Calculated properties

With r²SCAN+rVV10, we obtain for a full inhibitor layer of hexanethiol (bound by HexSH → C6H13S* + ½ H2) on bare Mo(110) (1.54 nm² cell, 5.9 molecules per nm²) an average S-Mo bond length to the surface of 2.52 Å, a Bader charge of the largest adsorbed moiety of a molecule, averaged over the molecules of -0.62 e and a change in cell dipole moment relative to the uninhibited surface, positive with the positive end outward of 1.79 e Å.